TiRuNiAl (P4mm, No. 99); PET-OMAD-S (machine-learned potential); modulus of rigidity (Hill average): 91.84 GPa; aggregate Young's modulus Y (VRH): 235.8 GPa; elastic stiffness coefficient c11: 299.3 GPa; elastic stiffness coefficient c12: 134.5 GPa; elastic stiffness coefficient c13: 109.3 GPa; elastic stiffness coefficient c33: 330.6 GPa
PdPtAgAl (I4/mmm, No. 139); SevenNet-0 (machine-learned potential); modulus of rigidity (Hill average): 31.68 GPa; aggregate Young's modulus Y (VRH): 89.19 GPa; elastic stiffness coefficient c11: 195.8 GPa; elastic stiffness coefficient c12: 120.7 GPa; elastic stiffness coefficient c13: 162.5 GPa; elastic stiffness coefficient c33: 198.4 GPa